Task: estimate the HSE06 on r²SCAN geometries result for an O atom (bonded to 3 In; 3.44 Å from the defect) at interstitial H (charge -1; as a hydroxyl; nearest metals Ga at 2.4 Å, In at 2.8 Å, In at 2.8 Å, Ga at 2.9 Å and Zn at 2.9 Å) in underdense amorphous InGaZnO4 of density 5.53 g/cm³ (remark: such values missed their lab check; a learned potential made the glass; it may ionize in a larger cell; metals trap two of the electrons, and in HSE06 such forms are almost never as stable as charge +1; includes a lasting rearrangement of the glass).
Answer: NQCC C_Q for ¹⁷O 5.04 MHz

Task: estimate the LAK on r²SCAN geometries result for an O atom (bonded to 4 Zn at 1.93 to 2.18 Å) in amorphous In-Zn-O with In:Zn = 1:3 (melt-quench model no. 2, without defects) (remark: such values missed their lab check; a learned potential made the glass).
Answer: NQCC C_Q for ¹⁷O -1.65 MHz

Task: estimate the LAK on r²SCAN geometries result for an O atom (bonded to 2 In and 2 Zn; 3.93 Å from the defect) at an O vacancy holding one H (charge -1; as H on metal; the missing O was bonded to 2 In and 1 Ga; nearest metals In at 1.9 Å, Ga at 2.1 Å, In at 2.3 Å, Zn at 2.7 Å and Zn at 3.2 Å) in amorphous 2:1:1 indium-gallium-zinc oxide (remark: such values missed their lab check; a learned potential made the glass; it may ionize in a larger cell; metals trap two of the electrons, and in HSE06 such forms are almost never as stable as charge +1).
Answer: NQCC C_Q for ¹⁷O -3.64 MHz

Q: What does HSE06 on r²SCAN geometries give for an O atom (bonded to 1 In, 1 Ga and 1 Zn; 2.84 Å from the defect) at an O vacancy (charge +2; the missing O was bonded to 3 Ga; nearest metals Ga at 2.5 Å, Ga at 2.6 Å, Ga at 2.8 Å, Zn at 3.5 Å and Ga at 3.6 Å) in amorphous In-Ga-Zn oxide (In:Ga:Zn = 1:2:1) (remark: such values missed their lab check; a learned potential made the glass; includes a lasting rearrangement of the glass)?
A: The NQCC C_Q for ¹⁷O is -4.68 MHz.

Task: estimate the LAK on r²SCAN geometries result for an O atom (bonded to 3 Ga at 1.85 to 1.89 Å) in amorphous Ga2O3 (melt-quench model no. 2, without defects) (remark: such values missed their lab check; a learned potential made the glass).
Answer: NQCC C_Q for ¹⁷O 4.95 MHz

Task: estimate the LAK on r²SCAN geometries result for an O atom (bonded to 1 Ga and 3 Zn at 1.97 to 2.11 Å) in amorphous 4:2:3 indium-gallium-zinc oxide (melt-quench model no. 5, without defects) (remark: such values missed their lab check; a learned potential made the glass).
Answer: NQCC C_Q for ¹⁷O 4.08 MHz

Q: What does LAK on r²SCAN geometries give for an O atom (bonded to 1 Ga and 3 Zn; 2.96 Å from the defect) at an O vacancy holding two H (charge +2; as one H on metal and a hydroxyl; the missing O was bonded to 2 In and 1 Ga; nearest metals Ga at 1.8 Å, In at 2.2 Å, In at 2.4 Å, Ga at 3.4 Å and Zn at 3.5 Å) in amorphous 3:1:2 indium-gallium-zinc oxide (remark: such values missed their lab check; a learned potential made the glass)?
A: The NQCC C_Q for ¹⁷O is 0.60 MHz.

Q: What does r2SCAN give for an O atom (bonded to 4 In; 3.03 Å from the defect) at interstitial H (charge -1; as H on metal; nearest metals In at 1.8 Å, Zn at 1.9 Å, In at 2.5 Å, In at 2.8 Å and Zn at 2.8 Å) in amorphous In-Zn-O with In:Zn = 1:1 (remark: such values missed their lab check; a learned potential made the glass; usually not the lowest form at this charge)?
A: The NQCC C_Q for ¹⁷O is 2.41 MHz and the EFG tensor asymmetry is 0.89.

Task: estimate the LAK on r²SCAN geometries result for an O atom (bonded to 3 In and 1 Zn; 3.12 Å from the defect) at an O vacancy (charge 0; the missing O was bonded to 3 In; nearest metals In at 2.0 Å, In at 2.1 Å, In at 2.3 Å, In at 2.9 Å and Zn at 3.2 Å) in amorphous 10:1:1 indium-gallium-zinc oxide (remark: such values missed their lab check; a learned potential made the glass; it may ionize in a larger cell).
Answer: NQCC C_Q for ¹⁷O -1.90 MHz

Q: What does r²SCAN with semicore states give for an O atom (bonded to 4 In at 2.13 to 2.37 Å) in amorphous In2O3 (melt-quench model no. 2, without defects) (remark: such values missed their lab check; a learned potential made the glass)?
A: The NQCC C_Q for ¹⁷O is 1.11 MHz.

Task: estimate the HSE06 on r²SCAN geometries result for an O atom (bonded to 3 In and 1 Ga; 3.42 Å from the defect) at an O vacancy holding one H (charge +1; as H on metal; the missing O was bonded to 2 In and 1 Ga; nearest metals Ga at 1.6 Å, In at 2.2 Å, In at 2.6 Å, In at 3.2 Å and In at 3.6 Å) in amorphous 3:1:1 indium-gallium-zinc oxide (remark: such values missed their lab check; a learned potential made the glass).
Answer: NQCC C_Q for ¹⁷O -1.75 MHz